A surface O atom (bonded to Si, and to Ru of the adsorbate; 0.4 Å below the adsorbate-free surface's top heavy atom) beside the adsorbed product of the step O-Ru(EtCp)* + H2O + H2O → O-Ru(OH)* + EtCpH + H2O (earlier: Ru(EtCp)(dmpd) binds at O-H and loses dmpd as Hdmpd; dmpd = 2,4-dimethylpentadienyl) on OH-terminated α-cristobalite SiO2(101) bearing 4.9 single Si–OH groups per square nanometer (θ = 0.61 nm⁻²) was studied in r2SCAN+rVV10 (remark: the product may have lower forms), where its O–Si bond length equals 1.62 Å and its substrate–adsorbate bond distance d(O–Ru) equals 1.96 Å.

Within optB88-vdW//rev-vdW-DF2, the dissociation of adsorbed SiCl4 into adsorbed SiCl3 and Cl on CH2CHCH2-precovered Co/Si-terminated CoSi(100) (3.4 CH2CHCH2/nm²) (slab area 1.17 × 10⁻¹⁴ cm² per cell) (remark: the same calculation in rev-vdW-DF2 missed its lab check on clean surfaces' barriers; the layer rearranges into a higher form than its reference, and a lower one may exist) is found to have an E_a from the adsorbed reactant of 0.97 eV and a transition-state level on the energy profile, with the gas-phase reactant as zero of 0.42 eV.

Li substituting for Ga next to Be substituting for Ga in β-gallium(III) oxide (charge 0, spin 1/2, on the Ga site with 4 O at a mean 1.84 Å and the Ga site with 4 O at a mean 1.84 Å, about C1 symmetry, nucleus: Ga with 6 O at 1.94 to 2.08 Å, 1.96 Å from the atom with the most spin) was studied in PBEsol on HSE06 geometries (remark: the isotropic part lacks core polarization), where its ⁶⁹Ga isotropic hyperfine coupling equals -54.0 MHz and its axial hyperfine coupling constant b of ⁶⁹Ga (with A∥ = a + 2b) equals 0.53 MHz.

An ordered monolayer of C6H6O (R-OH → RO* + H*, R = phenyl, H* on a surface anion) on clean MgO(100) surface was studied in optB88-vdW on rev-vdW-DF2 geometries (remark: not checked against measurements; a small difference, which magnifies errors; at one density or more, protons moved, so the layer isn't quite the equation's product), where its ΔE_rxn per additional molecule for a coverage change from 3.25 to 3.79 nm⁻² (exothermic if negative) equals -1.2 eV and its ΔE_rxn per additional molecule for a coverage change from 3.79 to 4.55 nm⁻² (exothermic if negative) equals -0.7 eV.

Within HSE06 on r2SCAN geometries, a Ga atom (bonded to 4 O; 2.73 Å from the defect) at interstitial H (charge -1; as a hydroxyl; nearest metals Ga at 2.7 Å, Ga at 2.7 Å, In at 2.8 Å, In at 2.8 Å and Ga at 3.2 Å) in a-InGaO (In:Ga = 3:1) (remark: such values missed their lab check; a learned potential made the glass; metals trap two of the electrons, and in HSE06 such forms are almost never as stable as charge +1; includes a lasting rearrangement of the glass) is found to have a ⁷¹Ga C_Q of -13.1 MHz.

C migration by the interstitial mechanism in Au (space group Fm-3m) (path: the lowest for long-range travel) was studied in r2SCAN meta-GGA (remark: the same calculation in PBEsol missed its lab check), where its pressure derivative of the migration barrier, dE_m/dP equals -0.7 Å^3, its minimum ∂E_m/∂ε_biax over orientations, (111) plane, tensile strain positive equals -76 meV/%, its maximum ∂E_m/∂ε_biax over orientations, (111) plane, tensile strain positive equals 30 meV/% and its strain derivative of the migration barrier for uniaxial stress along [100] (tensile strain positive) equals 0 meV/%.

Within r2SCAN meta-GGA, MoSi2 (space group P6222) (C40 structure, in shear on (0001) along [-12-10], other stresses relaxed) (remark: treated as a metal, though r2SCAN gives it a small gap) is found to have an interatomic distance of the most elongated Mo-Si neighbor pair at 0% applied shear strain of 2.567 Å, an interatomic distance of the most elongated Mo-Si neighbor pair at 1.4% applied shear strain of 2.578 Å, an interatomic distance of the most elongated Mo-Si neighbor pair at 3.5% applied shear strain of 2.596 Å, an interatomic distance of the most elongated Mo-Si neighbor pair at 7% applied shear strain of 2.630 Å, an interatomic distance of the most elongated Mo-Si neighbor pair at 10.5% applied shear strain of 2.668 Å and an interatomic distance of the most elongated Mo-Si neighbor pair at 14% applied shear strain of 2.711 Å.

Within r2SCAN meta-GGA, Sc substituting for Hf next to N substituting for O in o-hafnia (space group Pca21) (charge +1, at a 3-fold site of O, C1 symmetry, local vibrational mode: the only one, mainly a stretch of O-N) (remark: its lab check passed, but had no case like this) is found to have a harmonic ¹⁴N → ¹⁵N isotope shift for the defect N atom of -16.9 cm^-1 and a Δω_harm (¹⁶O → ¹⁸O at an O site 1.41 Å from the defect N) of -23.8 cm^-1.

MgZnO2:Ta (space group Pmc2₁) with Ta substituting 6.25% of Zn, [Ta_Zn] = 1.3×10²¹ cm⁻³ (ordered alloy host, neutral dopants in a periodic supercell, lattice fixed at undoped r2SCAN values, C_s site, without spin-orbit coupling) was studied in TASK on r2SCAN geometries (remark: not checked against measurements; another form is close in energy, and other methods may prefer it; one dopant per cell can't show mixed charge states; dopant states pin the Fermi level, so the carrier count is an estimate), where its number of conduction-band electrons per donor equals 0.40.

Within r2SCAN meta-GGA, B substituting for Se in cubic MgZn7Se8 (space group F-43m) (site 16e of an ordered alloy, 4 Zn neighbours, ⟨d⟩ = 2.47 Å) (remark: this charge state isn't settled) is found to have a net atomic charge of B from Bader analysis, defect charge state -1 of -0.64 e.

A C atom (in C9H15Pt; bonded to 3 H and Pt; one of 3 alike) of the adsorbed product of the step Pt(MeCp)Me3 → C9H15Pt* + H* (Pt(MeCp)Me3 dissociates at a C-H bond of the ring's methyl) on clean Ru(0001) surface (θ = 0.99 nm⁻²) was studied in RPBE ΔSCF on r2SCAN+rVV10 geometries (remark: not checked against measurements; the product may have lower forms; a charge-transfer final state, so the main line may lie higher), where its C 1s BE shift (adsorbate-free surface WF added, ref. C bonded to 3 H and Pt in MeCpPtMe3 gas) equals 0.06 eV.

Within rev-vdW-DF2//r2SCAN+rVV10, the etch step (*Ge)3GeH + I(g) → (*Ge)3Ge• + HI(g) (I• taking H) on Ge(111) with a single hydrogen atom chemisorbed on each first-layer germanium atom (simulation box with 1.25 nm² in-plane area) (remark: r2SCAN+rVV10 missed its lab check on barriers; a barrierless path may exist; a lower path may exist; no saddle was found; semilocal DFT tends to lower or remove radicals' barriers) is found to have an intrinsic activation barrier (referenced to the adsorbed reactants) of 0.42 eV.

A Si dangling bond (backed by three Si, a model of the Pb1 centre) with Al in place of the Si near the interface of Si4O5N2/Si(001) (1.1 Å deep in Si, measured from interface 2) was studied in TASK (remark: one site in one model; one charge is only metastable; the same calculation in HSE06 missed its lab check), where its ε(+1/0) − E_VBM, Si equals -0.47 eV.

Within B2GP-PLYP-D3(BJ)//ωB97X-D3(BJ), the gas-phase dissociative electron attachment e⁻ + Zr(NMe2)3(OSiH3) → Zr(NMe2)3⁻ + SiH3O (remark: not checked against measurements) is found to have a reaction threshold energy from thermochemistry at 0 K of 5.80 eV.

Within r2SCAN molecular dynamics, a lattice N atom given an initial recoil energy in boron nitride (hexagonal BN structure, atom with 3 B neighbours, 192 atoms at 0 K, lattice from r2SCAN+rVV10, recoil direction [0.16 -1 0.84 0.47] (60° from a bond), passing 1.0 Å from the N atom 4.2 Å along the path, one run with a 24.8 eV recoil) is found to have a distance between the recoiling atom and its original site 2.43 fs into the recoil of 0.44 Å, a distance between the recoiling atom and its original site 3.66 fs into the recoil of 0.65 Å, a distance between the recoiling atom and its original site 5.6 fs into the recoil of 0.96 Å, a distance between the recoiling atom and its original site 7.7 fs into the recoil of 1.26 Å, a distance between the recoiling atom and its original site 11.66 fs into the recoil of 1.74 Å and a distance between the recoiling atom and its original site 17.53 fs into the recoil of 2.31 Å.

Within DLPNO-CCSD(T)/CBS//B3LYP-D4 plus ωB97M-V/SMD solvation, the aqueous cleavage of the Si-Cl bond of Si(SiH3)3-Cl (a cluster model of silicon after a halogen's etch) by acid hydrolysis with H3O⁺ (1 further explicit water, etchant at 1 mol/L, direct path with no adduct) (remark: this method missed its lab check; rough, as its top isn't a saddle; with so few waters the barrier may be far off) is found to have a Gibbs energy of activation at 25 °C taken as the largest increase from the reactants or any preceding minimum of 123.1 kJ/mol and a log10 of the Eyring rate constant per bond (s⁻¹) at 25 °C and 1 M etchant of -8.8.

Within TASK, Zn_Al at an interfacial Al dangling bond with three N back-bonds in Si3N4 on the polar faces of Al0.25Ga0.75N (in Al0.25Ga0.75N, 0.7 Å from the metal-polar Al0.25Ga0.75N(0001)/Si3N4 interface (no. 1)) (remark: one site in one model; shallow levels aren't counted) is found to have an equilibrium defect charge state across the full band gap of Al0.25Ga0.75N of 0.00 e.

Within RPBE ΔSCF on r2SCAN+rVV10 geometries, an N atom (bonded to 2 C and Hf, and to Ta of the surface; N-C 1.47 Å, N-Hf 2.12 Å, N-surface Ta 2.35 Å) of intact adsorbed Hf(NMe2)4 on clean c-TaN(100) with a distorted structure (θ = 0.65 nm⁻²) (remark: its lab check passed, but had no case like this; the thin slab distorts; the surface is metastable, as it has a lower form; the slab is probably too thin, so it may be 0.4 eV off; the hole is probably overscreened in this small cell) is found to have a BE(N 1s) relative to the Fermi edge with single-line experimental calibration of 399.88 eV and a XPS chemical shift of N 1s from the substrate component of 1.43 eV.

Within r2SCAN+rVV10, Zr adatom on freestanding h-BN (monolayer) with a Stone-Wales bond-rotation defect (deposited from above, final relaxed position) (remark: this method missed its lab check; the atom heals the defect) is found to have a height relative to the layer mid-plane (negative below) of 1.84 Å.

Within r2SCAN+rVV10//rev-vdW-DF2, the surface reaction RhF6_ads → RhF5_ads + F_ads on Rh(111) with 6.0 × 10¹⁴ cm⁻² of preadsorbed CH3 (slab area 1.01 × 10⁻¹⁴ cm² per cell) (remark: the same calculation in rev-vdW-DF2 missed its lab check on clean surfaces' barriers; the energy of spin polarization is rev-vdW-DF2's; the search may have missed a lower arrangement of the layer; the slab's lower magnetic state isn't used) is found to have an E_a from the adsorbed reactant of 0.50 eV.

Within ωB97X-D3(BJ), gas-phase ligand exchange between TaH2F3 and SiH4 to form TaH3F2 and SiH3F is found to have a Δ‡S at 298 K and 1 bar (singlet PES, referenced to separated reactants) of -144.4 J/(mol K) and a ΔZPE‡ (singlet, relative to separated reactants) of 9.2 kJ/mol.

Within r2SCAN meta-GGA, a Ga atom (bonded to 4 O; 1.56 Å from the defect) at an O vacancy (charge +2; the missing O was bonded to 3 Ga; nearest metals Ga at 1.6 Å, Ga at 2.0 Å, Ga at 2.1 Å, In at 2.9 Å and Ga at 3.6 Å) in a-InGaO (In:Ga = 1:5) (remark: such values missed their lab check; a learned potential made the glass) is found to have a ⁷¹Ga C_Q of -12.5 MHz and an electric field gradient asymmetry parameter of 0.75.

the reaction SiH4* → SiH3* + H* on Ni/Si-terminated NiSi(111) precovered with 1.3 iPr-amd per nm² (1.54 nm² cell, iPr-amd: N,N'-diisopropylacetamidinate) was studied in harmonic transition-state theory on r2SCAN+rVV10//rev-vdW-DF2 (remark: the same calculation in rev-vdW-DF2 missed its lab check on clean surfaces' barriers; no saddle was found on the path), where its log₁₀(k_−1/s⁻¹), reverse step, per site with θ = 1 for each reacting adsorbate, T = 300 °C equals 3.7.

The reaction Sr-O + NH3 → Sr-NH2 + H-O of one molecule with one Sr-O bond in SrTiO3 glass (at one 2.5 Å bond picked as typical, with the attacked Sr bonded to 8 O, and the leaving O to 1 Ti and 4 Sr at angles of 87°, 95°, 104° and 105° to the bond) was studied in rev-vdW-DF2 on r2SCAN+rVV10 geometries (remark: the same calculation in r2SCAN+rVV10 missed its lab check on reaction energies; a learned potential made the glass; other bonds change too; the search is unsure in glasses with a metal; the attacked bond doesn't fully break), where its reaction energy relative to the gas-phase molecule and the pristine glass (negative = exothermic) equals 1.21 eV.